Simulation summary

Al3InO6 [R3] by SevenNet-l3i5 (machine-learned potential) → volume 10 Å³ per atom
Sn₂CuAg₅ [Pmm2], -1.2% axial strain in the [100] direction by WC → density of states within about 0.2 eV of the Fermi level 0.289 states/eV per atom
Zr₂SrBaO₆ [Amm2] by SevenNet-l3i5+D3(BJ) (machine-learned potential) → energy of formation -3.3 eV per atom
ZrCo₂PbO₆ [P4/mmm] by PBE+U → density of states within about 0.2 eV of the Fermi level 0.124 states/eV per atom, spin polarisation near the Fermi level 92.62 %